DFT-r2SCAN run on W3Ni on amorphous Al2O3 (remark: a learned potential made the glass; this method failed a lab check: effective work function on HfO₂) finished: effective work function = 4.155 eV
DFT-r2SCAN run on crystalline Al3Ta on top of a-ZrO2, with 7 O/nm² at the interface (remark: a learned potential made the glass; this method failed its lab check) finished: effective work function = 3.565 eV